HfO2 (hafnia) [#29], H(i)-N(O) complex, charge 0, at a 3-fold site of O, C1 symmetry, atom: the defect's H, with 1 N and 2 Hf as neighbours
functional: r2SCAN
distance H···O (to the nearest acceptor that the N-H faces): 2.09 Å
distance N···O (to the nearest acceptor that the N-H faces): 2.76 Å
angle N-H···O (to the nearest acceptor that the N-H faces): 122 degrees